Relaxed structures from a DFT study of interstitial H in amorphous In-Si-Zn oxide (In:Si:Zn = 3:1:2)

They can include metastable forms and reference structures, such as a clean host or a free molecule. Learned potentials proposed many of the starting structures, and made any amorphous part.

A periodic cell (HIn30O85Si10Zn20, charge -1), relaxed in r2SCAN:
146
Lattice="12.1843 0 0 0 12.1843 0 0 0 12.1843" pbc="T T T"
In 10.028 4.989 0.007
Zn 9.839 10.89 0.203
In 6.373 3.731 0.347
Zn 6.698 9.643 0.483
Zn 3.448 2.306 0.654
O 10.496 6.918 0.71
In 3.574 8.049 0.68
O 5.779 11.39 0.728
In 3.611 11.376 0.779
O 0.647 2.517 0.993
O 1.494 10.928 1.048
O 8.407 10.027 1.23
O 7.319 7.509 1.338
O 5.431 2.117 1.379
O 1.527 8.318 1.35
O 10.672 0.022 1.463
In 0.537 0.51 1.476
O 8.508 1.497 1.627
Zn 9.164 8.166 1.616
O 2.753 0.919 1.91
O 1.436 5.499 1.905
O 3.618 3.896 1.964
O 3.951 6.588 2.041
Zn 6.525 0.698 2.143
O 9.604 4.466 2.101
In 12.114 7.337 2.205
O 3.901 9.641 2.156
O 6.705 4.441 2.325
In 0.153 3.871 2.399
Si 2.966 5.298 2.369
Si 9.797 0.908 2.511
O 10.698 8.876 2.576
Zn 8.232 3.212 2.847
Zn 7.121 6.298 2.779
In 1.806 10.112 3.012
Zn 8.181 10.651 2.982
O 10.694 2.112 3.133
In 5.185 3.225 3.377
O 11.505 5.643 3.377
Si 9.911 5.291 3.495
O 6.51 11.507 3.543
O 0.647 11.912 3.638
O 9.205 0.003 3.726
O 8.948 6.566 3.722
O 6.973 2.08 3.766
In 4.945 10.218 3.921
In 2.332 1.141 3.999
O 3.064 5.379 3.997
Zn 4.145 7.013 4.022
O 0.707 8.653 4
O 0.886 2.955 4.128
O 3.235 11.302 4.193
O 5.992 6.535 4.35
O 8.606 9.495 4.473
In 10.772 9.544 4.492
O 3.682 2.545 4.703
O 9.682 4.252 4.707
O 3.594 8.477 5.088
In 7.619 0.669 5.2
In 11.003 2.71 5.207
O 5.595 4.117 5.344
O 6.127 9.167 5.291
In 2.014 4.234 5.399
Si 6.142 5.593 5.662
Zn 9.076 6.803 5.791
O 10.786 7.953 5.837
In 1.551 8.12 5.774
Si 7.647 9.571 5.77
Zn 0.277 11.869 5.787
O 1.996 0.764 6.134
O 10.959 10.747 6.139
O 5.824 0.877 6.243
O 8.982 2.017 6.193
O 7.665 5.506 6.209
Zn 3.114 11.376 6.191
O 2.036 6.18 6.252
O 1.646 10.149 6.51
H 4.553 10.689 6.498
O 7.577 11.041 6.456
O 11.581 1.307 6.625
O 0.134 3.904 6.607
In 4.74 2.588 6.722
Zn 8.14 3.686 6.774
In 4.845 8.362 6.824
O 8.113 8.357 6.755
O 5.195 6.272 6.854
O 2.88 3.585 7.27
Si 11.111 7.71 7.421
O 10.466 6.229 7.458
In 1.162 2.19 7.554
O 0.512 7.983 7.692
In 5.689 11.64 7.815
O 6.409 3.559 7.912
Zn 10.356 10.564 7.942
In 10.065 1.683 8.115
In 2.742 5.838 8.095
O 9.374 3.73 8.375
O 3.35 8.036 8.422
O 5.971 9.245 8.387
In 11.366 4.703 8.455
Zn 5.911 5.326 8.511
In 1.872 9.597 8.473
O 4.819 1.339 8.622
O 10.343 8.591 8.58
In 7.971 8.499 8.846
O 8.212 0.984 8.887
O 3.668 10.854 8.884
O 1.526 0.681 9.009
O 8.693 10.539 8.972
O 11.092 12.123 8.982
O 11.915 2.773 9.143
Zn 6.556 2.183 9.227
O 1.102 5.426 9.335
O 7.202 6.445 9.337
O 4.185 5.255 9.43
Zn 3.37 0.523 9.636
Zn 8.569 5.026 9.591
Si 8.092 11.79 9.775
Si 0.309 12.106 9.818
O 0.781 10.529 9.927
O 6.462 11.554 9.91
In 4.565 9.296 9.96
O 10.279 5.805 10.178
In 10.477 7.841 10.813
Si 1.053 5.968 10.892
O 0.49 7.488 10.897
O 8.386 8.294 10.887
Si 3.832 4.945 11.004
O 6.882 2.178 11.156
In 12.175 2.738 11.214
O 8.77 12.059 11.222
O 0.193 0.59 11.289
O 3.307 3.474 11.275
O 2.66 6.094 11.39
O 3.819 0.638 11.485
Zn 5.788 0.566 11.477
In 6.958 6.816 11.534
O 3.055 9.518 11.452
O 10.164 2.988 11.65
O 7.946 4.917 11.616
O 5.477 8.408 11.647
O 0.189 4.858 11.706
O 11.033 9.623 11.7
Zn 8.774 1.737 11.805
O 5.211 5.339 11.79
In 0.886 9.459 11.832

A periodic cell (HIn30O85Si10Zn20, charge -1), relaxed in HSE06:
146
Lattice="12.1843 0 0 0 12.1843 0 0 0 12.1843" pbc="T T T"
In 10.006 4.989 0.017
Zn 9.841 10.883 0.211
In 6.351 3.74 0.329
Zn 6.694 9.649 0.486
Zn 3.474 2.306 0.657
O 10.49 6.911 0.708
In 3.569 8.073 0.71
O 5.766 11.389 0.724
In 3.608 11.391 0.792
O 0.593 2.504 0.997
O 1.499 10.935 1.047
O 8.404 10.021 1.24
O 7.316 7.497 1.326
O 5.438 2.123 1.376
O 1.517 8.334 1.361
O 10.677 0.017 1.484
In 0.535 0.508 1.484
O 8.513 1.477 1.625
Zn 9.159 8.159 1.619
O 2.747 0.927 1.908
O 1.468 5.507 1.885
O 3.643 3.913 1.972
O 3.956 6.608 2.05
Zn 6.523 0.696 2.146
O 9.582 4.461 2.106
In 12.103 7.353 2.182
O 3.893 9.662 2.167
O 6.698 4.428 2.305
In 0.22 3.892 2.389
Si 2.987 5.311 2.371
Si 9.795 0.9 2.526
O 10.695 8.86 2.598
Zn 8.223 3.193 2.804
Zn 7.131 6.279 2.768
In 1.797 10.127 3.013
Zn 8.174 10.642 2.998
O 10.665 2.107 3.162
O 11.515 5.644 3.306
In 5.198 3.22 3.375
Si 9.927 5.291 3.48
O 6.494 11.494 3.538
O 0.665 11.938 3.62
O 8.961 6.559 3.709
O 9.186 12.183 3.73
O 6.975 2.075 3.76
In 4.936 10.225 3.937
In 2.345 1.148 3.996
O 3.049 5.384 3.998
Zn 4.153 6.999 4.049
O 0.717 8.676 4.015
O 0.899 2.98 4.125
O 3.228 11.298 4.196
O 6.003 6.527 4.345
O 8.602 9.487 4.487
In 10.763 9.502 4.51
O 3.709 2.524 4.689
O 9.753 4.305 4.734
O 3.605 8.472 5.112
In 7.626 0.682 5.202
In 11.013 2.734 5.201
O 5.59 4.122 5.341
O 6.117 9.173 5.301
In 2.017 4.245 5.413
Si 6.15 5.591 5.657
Zn 0.248 11.899 5.747
Zn 9.081 6.786 5.791
In 1.565 8.127 5.778
Si 7.637 9.572 5.777
O 10.783 7.928 5.852
O 1.97 0.772 6.114
O 10.976 10.73 6.122
O 8.981 2.029 6.188
O 7.67 5.494 6.199
Zn 3.086 11.382 6.189
O 5.859 0.906 6.264
O 2.054 6.188 6.261
O 7.564 11.044 6.448
O 1.662 10.131 6.53
H 4.565 10.725 6.509
O 11.569 1.33 6.611
O 0.151 3.902 6.617
In 4.745 2.594 6.716
Zn 8.128 3.679 6.799
O 5.215 6.283 6.843
In 4.852 8.357 6.837
O 8.108 8.362 6.762
O 2.879 3.561 7.248
Si 11.12 7.701 7.434
In 1.157 2.187 7.546
O 10.484 6.224 7.488
O 0.52 7.981 7.687
In 5.689 11.652 7.807
O 6.395 3.564 7.921
Zn 10.37 10.556 7.936
In 10.07 1.693 8.1
In 2.706 5.866 8.116
O 9.381 3.73 8.381
O 3.345 8.035 8.428
O 5.961 9.224 8.403
In 11.365 4.689 8.46
Zn 5.892 5.336 8.509
In 1.876 9.6 8.481
O 4.81 1.326 8.608
O 10.357 8.591 8.582
In 7.964 8.504 8.845
O 8.241 0.994 8.889
O 3.667 10.832 8.901
O 1.526 0.684 8.999
O 8.694 10.54 8.956
O 11.103 12.126 8.958
O 11.911 2.768 9.143
Zn 6.55 2.166 9.218
O 1.082 5.429 9.342
O 7.196 6.443 9.339
O 4.157 5.255 9.416
Zn 3.369 0.511 9.635
Zn 8.578 5.042 9.597
Si 8.107 11.795 9.759
Si 0.31 12.112 9.805
O 0.784 10.537 9.925
O 6.478 11.578 9.879
In 4.549 9.271 9.963
O 10.283 5.801 10.199
In 10.48 7.833 10.82
Si 1.041 5.952 10.903
O 0.484 7.472 10.922
O 8.395 8.28 10.867
Si 3.826 4.944 10.993
O 6.87 2.182 11.155
In 12.128 2.727 11.217
O 8.776 12.046 11.21
O 0.183 0.596 11.271
O 3.34 3.468 11.275
O 2.648 6.073 11.384
O 3.817 0.622 11.486
Zn 5.785 0.556 11.466
In 6.958 6.823 11.527
O 3.044 9.489 11.456
O 10.134 2.998 11.645
O 7.933 4.928 11.624
O 5.474 8.415 11.646
O 0.186 4.836 11.71
O 11.042 9.605 11.714
Zn 8.757 1.727 11.801
O 5.21 5.345 11.762
In 0.89 9.461 11.832

A periodic cell (In30O85Si10Zn20), relaxed in r2SCAN:
145
Lattice="12.1843 0 0 0 12.1843 0 0 0 12.1843" pbc="T T T"
Zn 9.851 10.904 0.257
In 6.505 3.754 0.412
Zn 6.684 9.686 0.447
Zn 3.449 2.342 0.718
O 10.555 7.021 0.658
In 3.592 8.149 0.681
In 3.622 11.434 0.808
O 5.793 11.443 0.775
O 0.71 2.551 0.999
O 1.513 8.285 1.229
O 8.392 10.041 1.235
O 1.483 10.965 1.175
O 7.277 7.546 1.342
O 5.444 2.176 1.395
O 10.674 0.052 1.49
In 0.544 0.571 1.531
Zn 9.15 8.17 1.595
O 8.513 1.575 1.701
O 1.368 5.501 1.898
O 2.822 0.916 2.013
O 3.623 3.955 1.988
O 10.089 4.528 2.033
O 3.888 6.648 2.029
Zn 6.528 0.74 2.176
In 12.138 7.378 2.244
O 3.828 9.737 2.266
In 0.065 3.889 2.404
O 6.858 4.432 2.398
Si 2.91 5.345 2.352
Si 9.779 0.903 2.554
O 10.678 8.915 2.577
Zn 7.08 6.33 2.776
Zn 8.091 10.628 2.99
Zn 8.3 3.249 3.141
O 10.688 2.071 3.208
In 1.81 10.187 3.151
In 5.165 3.251 3.374
Si 10.019 5.389 3.452
O 11.569 5.829 3.635
O 8.944 6.585 3.584
O 6.465 11.528 3.582
O 0.641 11.985 3.679
O 9.167 12.146 3.736
O 6.91 2.079 3.827
O 2.994 5.446 3.974
Zn 4.106 7.058 4.012
O 0.705 8.674 4.026
In 4.866 10.323 4.048
In 2.384 1.074 4.132
O 0.837 2.992 4.142
O 5.967 6.629 4.375
O 9.564 4.22 4.501
O 8.449 9.485 4.524
In 10.669 9.548 4.491
O 3.133 11.232 4.609
O 3.656 2.563 4.738
O 3.58 8.482 5.142
In 7.597 0.681 5.225
In 10.981 2.81 5.223
O 5.492 4.175 5.326
In 2.025 4.236 5.371
O 5.965 9.442 5.584
Si 6.082 5.63 5.657
Zn 8.88 6.886 5.662
Zn 0.082 12.036 5.677
O 10.586 7.929 5.787
In 1.539 8.013 5.776
Si 7.571 9.648 5.877
O 7.625 5.501 6.123
O 10.974 10.734 6.121
O 1.848 0.734 6.214
O 5.706 0.759 6.193
O 8.941 2.075 6.193
O 2.253 6.152 6.275
O 11.5 1.395 6.641
O 0.11 3.983 6.606
O 7.682 11.123 6.564
In 4.77 2.572 6.729
Zn 2.749 11.285 6.743
Zn 8.161 3.748 6.813
O 8.02 8.391 6.808
O 5.199 6.283 6.908
In 4.704 8.341 6.946
O 1.617 9.763 6.933
O 2.873 3.527 7.272
Si 10.887 7.571 7.34
O 10.147 6.147 7.423
O 0.311 7.489 7.548
In 1.116 2.217 7.582
O 6.441 3.576 7.874
Zn 10.373 10.575 7.944
In 5.866 11.743 7.89
In 2.856 5.624 8.099
In 10.055 1.703 8.165
O 9.365 3.725 8.436
In 11.359 4.769 8.426
O 3.911 11.026 8.392
Zn 5.967 5.331 8.53
O 10.374 8.584 8.536
O 5.923 9.206 8.462
O 3.304 7.962 8.625
O 4.946 1.455 8.672
In 1.356 8.837 8.773
O 8.212 0.963 8.896
In 7.911 8.523 8.898
O 1.603 0.703 9.02
O 8.741 10.536 9.046
O 11.18 12.114 8.954
O 11.927 2.823 9.147
Zn 6.646 2.3 9.289
O 1.16 5.397 9.293
O 7.217 6.455 9.378
O 4.271 5.131 9.478
Zn 3.459 0.615 9.58
Zn 8.611 5.082 9.617
Si 8.141 11.797 9.843
Si 0.396 12.08 9.804
In 4.438 9.429 9.9
O 0.899 10.51 9.926
O 6.513 11.549 9.996
O 10.341 5.893 10.128
O 0.645 7.618 10.614
Si 1.129 6.025 10.809
In 10.463 7.913 10.797
O 8.374 8.32 10.919
Si 3.863 4.924 11.057
O 6.964 2.212 11.202
In 0.081 2.757 11.208
O 0.264 0.579 11.277
O 3.236 3.493 11.343
O 2.716 6.134 11.35
O 8.843 12.116 11.262
O 3.849 0.641 11.455
Zn 5.82 0.624 11.518
O 3.09 9.715 11.486
O 10.248 3.03 11.628
In 6.917 6.844 11.554
O 5.428 8.466 11.623
O 11.046 9.694 11.635
O 0.227 4.978 11.653
O 8.025 4.989 11.662
Zn 8.868 1.784 11.878
O 5.243 5.301 11.854
In 0.881 9.595 11.9
In 10.146 5.055 12.133

A periodic cell (HIn30O85Si10Zn20, charge +1), relaxed in r2SCAN:
146
Lattice="12.1843 0 0 0 12.1843 0 0 0 12.1843" pbc="T T T"
Zn 9.863 10.86 0.213
In 6.525 3.697 0.403
Zn 6.722 9.602 0.467
Zn 3.477 2.282 0.742
O 10.598 6.984 0.652
In 3.631 8.126 0.688
O 5.805 11.373 0.725
In 3.644 11.419 0.783
O 0.738 2.541 0.968
O 1.493 10.999 1.053
O 8.427 10.015 1.233
O 7.303 7.521 1.32
O 1.523 8.342 1.294
O 10.677 0.043 1.433
O 5.456 2.153 1.413
In 0.546 0.572 1.539
Zn 9.175 8.137 1.59
O 8.531 1.606 1.675
O 3.609 3.94 1.825
O 1.356 5.499 1.893
O 2.818 0.871 2.038
O 10.097 4.495 2.005
O 3.879 6.631 2.026
Zn 6.493 0.706 2.195
In 12.14 7.32 2.245
O 3.833 9.713 2.216
Si 2.917 5.312 2.283
In 0.062 3.851 2.388
O 6.821 4.426 2.385
Si 9.793 0.904 2.505
O 10.712 8.89 2.552
Zn 7.064 6.322 2.762
In 1.737 10.078 2.945
Zn 8.104 10.633 2.973
Zn 8.256 3.231 3.11
O 10.765 2.031 3.154
In 5.149 3.259 3.355
Si 10.009 5.347 3.429
O 11.567 5.761 3.636
O 8.951 6.561 3.552
O 6.432 11.472 3.557
O 0.669 11.907 3.65
O 9.164 12.167 3.696
O 6.893 2.049 3.809
O 3.075 5.303 3.906
O 0.7 8.665 4.028
In 4.925 10.135 3.98
In 2.342 1.104 4.114
O 0.871 2.943 4.116
Zn 4.041 6.97 4.095
O 5.953 6.662 4.344
O 3.159 11.179 4.411
O 9.527 4.167 4.455
O 8.465 9.502 4.516
In 10.674 9.524 4.468
O 3.679 2.533 4.709
O 3.612 8.531 5.107
In 7.622 0.688 5.217
In 10.955 2.76 5.182
O 5.49 4.219 5.299
In 1.973 4.271 5.336
H 2.819 10.907 5.278
Si 6.074 5.681 5.641
Zn 8.871 6.909 5.622
O 6.005 9.437 5.608
Zn 0.135 11.945 5.673
O 10.596 7.895 5.75
In 1.569 8.114 5.782
Si 7.609 9.672 5.888
O 7.62 5.533 6.111
O 10.978 10.698 6.107
O 1.909 0.639 6.213
O 5.772 0.872 6.22
O 8.982 2.077 6.169
O 2.276 6.204 6.153
O 0.089 3.965 6.542
O 11.543 1.349 6.582
O 7.685 11.155 6.559
In 4.779 2.651 6.686
Zn 8.188 3.767 6.784
O 8.097 8.425 6.807
O 5.178 6.35 6.872
In 4.686 8.498 7.005
O 1.624 9.879 6.966
O 2.853 3.554 7.218
Si 10.909 7.542 7.3
O 10.177 6.12 7.408
In 1.125 2.219 7.492
O 0.343 7.49 7.478
Zn 2.543 11.525 7.537
O 6.473 3.597 7.848
Zn 10.414 10.541 7.939
In 5.824 11.859 7.879
In 2.877 5.712 8.007
In 10.092 1.662 8.118
O 4.149 10.623 8.101
O 9.407 3.679 8.407
In 11.374 4.735 8.397
Zn 5.997 5.396 8.46
O 10.438 8.546 8.525
O 3.246 7.905 8.607
O 5.986 8.85 8.619
O 4.868 1.524 8.672
In 1.332 8.792 8.765
O 8.244 0.945 8.866
In 8 8.443 8.9
O 11.294 12.098 8.895
O 1.776 0.667 8.968
O 8.786 10.502 9.028
O 11.99 2.781 9.095
Zn 6.687 2.322 9.248
O 1.175 5.391 9.215
O 4.281 5.096 9.363
O 7.306 6.364 9.39
Zn 8.648 4.982 9.629
Si 8.156 11.765 9.793
Si 0.494 12.082 9.767
Zn 3.424 1.625 9.925
In 4.506 9.323 9.93
O 0.998 10.515 9.888
O 6.515 11.532 9.912
O 10.367 5.849 10.121
O 0.692 7.572 10.619
Si 1.151 5.961 10.751
In 10.495 7.865 10.799
Si 3.883 4.828 10.922
O 8.418 8.274 10.936
O 3.267 3.329 11.082
O 0.371 0.612 11.21
O 6.956 2.168 11.163
In 0.063 2.743 11.18
O 8.824 12.074 11.234
O 2.729 5.984 11.31
Zn 5.868 0.543 11.481
O 3.889 0.719 11.541
In 6.952 6.785 11.53
O 3.127 9.664 11.466
O 10.238 3 11.572
O 0.249 4.921 11.601
O 11.085 9.679 11.569
O 8.043 4.934 11.684
O 5.448 8.374 11.666
Zn 8.867 1.745 11.843
O 5.238 5.162 11.759
In 0.913 9.56 11.851
In 10.159 5.022 12.123

A periodic cell (HIn30O85Si10Zn20, charge +1), relaxed in HSE06:
146
Lattice="12.1843 0 0 0 12.1843 0 0 0 12.1843" pbc="T T T"
Zn 9.86 10.859 0.215
In 6.519 3.706 0.394
Zn 6.715 9.601 0.48
O 10.6 6.982 0.649
In 3.627 8.145 0.713
O 5.789 11.368 0.722
Zn 3.493 2.288 0.752
In 3.639 11.427 0.786
O 0.706 2.519 0.961
O 1.494 11.004 1.05
O 8.427 10.01 1.243
O 7.301 7.515 1.311
O 1.513 8.353 1.3
O 10.682 0.036 1.449
O 5.465 2.162 1.416
In 0.546 0.568 1.555
Zn 9.177 8.134 1.591
O 8.552 1.614 1.68
O 3.619 3.949 1.857
O 1.357 5.489 1.882
O 2.817 0.871 2.038
O 10.176 4.501 1.994
O 3.858 6.638 2.033
Zn 6.485 0.706 2.21
In 12.137 7.324 2.237
O 3.823 9.725 2.227
Si 2.91 5.316 2.295
In 0.088 3.846 2.377
O 6.831 4.409 2.375
Si 9.798 0.902 2.514
O 10.716 8.871 2.576
Zn 7.075 6.306 2.751
In 1.732 10.087 2.941
Zn 8.108 10.63 2.99
Zn 8.257 3.221 3.114
O 10.774 2.013 3.172
In 5.164 3.248 3.355
Si 10.041 5.348 3.414
O 8.963 6.541 3.53
O 6.418 11.452 3.549
O 11.582 5.791 3.643
O 0.693 11.924 3.638
O 9.149 12.176 3.698
O 6.896 2.036 3.813
O 3.03 5.323 3.919
O 0.717 8.687 4.042
In 4.913 10.141 3.994
In 2.357 1.109 4.115
O 0.881 2.963 4.112
Zn 4.046 6.961 4.106
O 5.958 6.648 4.334
O 9.549 4.163 4.423
O 3.153 11.173 4.416
O 8.468 9.491 4.527
In 10.677 9.489 4.484
O 3.72 2.496 4.696
O 3.622 8.523 5.126
In 7.63 0.698 5.23
In 10.953 2.764 5.175
O 5.487 4.221 5.293
In 1.925 4.307 5.347
H 2.804 10.908 5.276
Si 6.079 5.676 5.635
Zn 8.857 6.915 5.609
O 6.002 9.435 5.605
Zn 0.125 11.958 5.65
O 10.573 7.88 5.767
In 1.581 8.133 5.79
Si 7.602 9.675 5.889
O 7.623 5.525 6.096
O 10.996 10.682 6.091
O 1.905 0.639 6.206
O 5.803 0.897 6.249
O 8.989 2.088 6.165
O 2.256 6.218 6.177
O 0.077 3.955 6.54
O 7.674 11.158 6.544
O 11.54 1.359 6.57
In 4.774 2.658 6.674
Zn 8.181 3.764 6.807
O 8.081 8.433 6.816
O 5.19 6.354 6.859
In 4.698 8.496 7.011
O 1.646 9.87 6.984
O 2.837 3.552 7.185
Si 10.903 7.54 7.313
O 10.198 6.113 7.43
In 1.122 2.211 7.477
O 0.336 7.525 7.472
Zn 2.543 11.52 7.542
O 6.462 3.603 7.851
Zn 10.417 10.536 7.928
In 5.802 11.872 7.884
In 2.862 5.707 8.013
In 10.106 1.677 8.108
O 4.162 10.62 8.11
O 9.417 3.682 8.412
In 11.376 4.724 8.401
Zn 5.987 5.404 8.458
O 10.425 8.544 8.529
O 3.243 7.906 8.608
O 5.969 8.826 8.64
O 4.852 1.531 8.663
In 1.334 8.789 8.77
O 8.279 0.965 8.867
In 7.987 8.456 8.901
O 11.299 12.099 8.874
O 1.772 0.662 8.959
O 8.78 10.511 9.014
O 11.998 2.778 9.085
Zn 6.679 2.309 9.241
O 1.161 5.398 9.202
O 4.264 5.091 9.353
O 7.299 6.365 9.396
Zn 8.662 5.007 9.631
Si 8.171 11.782 9.778
Si 0.49 12.08 9.752
Zn 3.421 1.618 9.933
In 4.483 9.281 9.934
O 0.987 10.51 9.886
O 6.532 11.571 9.887
O 10.377 5.855 10.135
O 0.695 7.565 10.617
Si 1.144 5.954 10.742
In 10.493 7.864 10.804
Si 3.879 4.823 10.916
O 8.422 8.268 10.919
O 3.283 3.324 11.088
O 0.36 0.614 11.186
O 6.95 2.177 11.166
In 0.032 2.727 11.177
O 8.83 12.073 11.223
O 2.719 5.968 11.293
Zn 5.869 0.537 11.479
O 3.892 0.713 11.546
In 6.958 6.793 11.527
O 3.122 9.649 11.47
O 10.223 3.013 11.555
O 0.251 4.903 11.582
O 11.091 9.66 11.589
O 8.043 4.948 11.7
O 5.237 5.158 11.742
O 5.434 8.366 11.676
Zn 8.86 1.746 11.843
In 0.915 9.563 11.853
In 10.161 5.025 12.121

A periodic cell (HIn30O85Si10Zn20, charge +1), relaxed in r2SCAN:
146
Lattice="12.1843 0 0 0 12.1843 0 0 0 12.1843" pbc="T T T"
Zn 9.878 10.836 0.217
In 6.438 3.712 0.399
Zn 6.76 9.561 0.544
O 10.606 6.924 0.639
In 3.634 8.079 0.714
Zn 3.477 2.266 0.755
In 3.654 11.335 0.838
O 5.827 11.338 0.765
O 0.725 2.59 0.897
O 1.552 8.107 0.982
In 0.611 0.552 1.198
O 1.479 10.864 1.186
O 8.489 9.98 1.287
O 5.453 2.099 1.424
O 7.399 7.489 1.354
O 10.779 12.183 1.461
O 8.584 1.487 1.683
Zn 9.267 8.102 1.678
O 3.668 3.897 1.828
O 1.444 5.407 1.924
O 9.592 4.493 2.035
O 2.642 0.857 2.051
O 3.944 6.598 2.059
Zn 6.524 0.695 2.196
In 0.085 7.204 2.184
Si 3.005 5.276 2.312
O 3.862 9.669 2.25
In 0.171 3.769 2.446
O 6.712 4.461 2.369
Si 9.88 0.866 2.519
O 10.851 8.736 2.616
Zn 7.027 6.348 2.82
Zn 8.253 3.226 2.921
Zn 8.077 10.658 2.983
O 10.812 2.055 3.135
In 1.785 10.022 3.132
In 5.18 3.287 3.398
O 11.504 5.526 3.415
Si 9.894 5.262 3.458
O 6.45 11.504 3.612
O 8.968 6.565 3.744
O 1.321 8.098 3.698
O 9.284 12.118 3.728
O 6.954 2.082 3.777
O 3.185 5.232 3.934
In 2.419 1.109 4.143
In 4.866 10.208 4.074
O 0.227 11.077 4.119
O 0.946 2.842 4.158
Zn 3.907 7.038 4.152
In 10.715 9.822 4.348
O 5.874 6.641 4.363
O 3.106 11.251 4.429
O 8.586 9.545 4.506
O 9.528 4.132 4.578
O 3.742 2.528 4.732
In 7.553 0.702 5.209
In 10.954 2.701 5.207
O 3.582 8.601 5.214
In 2.019 4.246 5.345
O 5.523 4.194 5.365
O 6.121 9.318 5.512
Si 6.031 5.69 5.669
Zn 8.911 6.838 5.724
In 1.387 8.088 5.729
O 11.252 8.341 5.769
Si 7.684 9.663 5.86
Zn 0.215 11.742 5.995
O 2.233 6.209 6.122
O 1.889 0.701 6.174
O 5.729 0.873 6.227
O 8.965 1.993 6.202
O 7.558 5.554 6.201
H 9.953 11.664 6.179
O 10.552 10.921 6.331
O 0.083 3.959 6.516
O 7.661 11.148 6.535
Zn 2.846 11.212 6.485
O 11.539 1.303 6.629
In 4.769 2.655 6.746
Zn 8.145 3.73 6.698
O 8.26 8.447 6.792
O 1.323 9.964 6.839
O 5.127 6.359 6.898
In 4.749 8.521 6.984
O 10.284 6.344 7.122
O 2.847 3.562 7.227
Si 11.097 7.732 7.265
In 1.127 2.222 7.516
O 0.465 7.436 7.68
O 4.151 10.554 7.707
O 6.484 3.571 7.887
In 5.773 11.835 7.882
In 2.83 5.769 7.994
In 10.103 1.745 8.17
O 9.411 3.797 8.28
In 11.354 4.845 8.293
Zn 10.456 10.565 8.302
Zn 5.983 5.373 8.458
O 10.523 8.619 8.531
O 3.281 7.971 8.636
O 6.029 8.966 8.62
O 4.88 1.5 8.717
In 1.433 8.96 8.713
O 8.291 0.978 8.948
In 8.023 8.429 8.897
O 11.356 12.145 8.973
O 1.766 0.874 9.066
O 11.892 2.843 9.066
O 8.71 10.504 9.104
O 1.174 5.319 9.228
Zn 6.67 2.299 9.289
O 4.247 5.109 9.329
O 7.276 6.395 9.368
Zn 8.612 4.984 9.594
Si 0.59 12.157 9.786
O 1.102 10.597 9.933
O 6.467 11.592 9.931
Si 8.11 11.79 9.851
Zn 3.412 1.594 9.953
O 10.345 5.847 10.029
In 4.56 9.205 9.987
O 0.666 7.584 10.537
Si 1.135 5.993 10.728
In 10.553 7.829 10.805
Si 3.863 4.835 10.891
O 8.471 8.239 10.925
In 0.056 2.866 11.117
O 3.29 3.324 11.085
O 0.383 0.658 11.246
O 6.935 2.16 11.208
O 2.715 5.988 11.276
O 8.786 12.057 11.297
Zn 5.824 0.549 11.547
In 7.001 6.775 11.549
O 3.21 9.698 11.478
O 11.103 9.698 11.516
O 3.833 0.698 11.629
O 10.228 3 11.601
O 8.008 4.894 11.614
O 0.211 4.989 11.608
O 5.22 5.187 11.721
O 5.492 8.323 11.721
In 0.936 9.525 11.832
Zn 8.846 1.745 11.865
In 10.088 5.004 12.154
